Simulation summary

Compound, Space group, Case, Functional, Magnetization M [Bohr magnetons per atom]
CsCl-type iron rhodium, -, "(110)-oriented surface, slab thickness = 6.4 Å", DFT-PBE, 2.13
MnPdGe, P-62m, "(10-10) surface, 10.1 Å film", DFT-PBEsol, 1.18